compound	space group	system	measured	functional	calculated band gap [eV]
half-Heusler LiCdP	-	-	band gap 1.3 eV (half-Heusler)	r2SCAN+rVV10	1.1
monoclinic LaSbS2Br2	P21/c, #14	structure relaxed with r2SCAN+rVV10	-	DD-RSH-CAM with spin-orbit coupling	3.4